Simulation summary

Task: estimate the r2SCAN meta-GGA result for CoCrNi14 (Amm2).
Answer: magnetic moment on the chromium atom 2.54 Bohr magnetons and magnetic moment on the cobalt atom 1.88 Bohr magnetons

Q: What does r2SCAN meta-GGA give for Ga5Bi (Cmmm)?
A: The lightness (L*) is 93, the CIELAB a* is 4, the b* is 1 and the C* is 4.